Calculated properties

[DD-r2SCAN] MgO [#225], magnesium-site technetium, net spin 3 μB at charge +2 and 2 μB at charge +1: ΔQ (+2/+1) = 1.07 amu^½ Å, ΔR_max between charge states +2 and +1 = 0.10 Å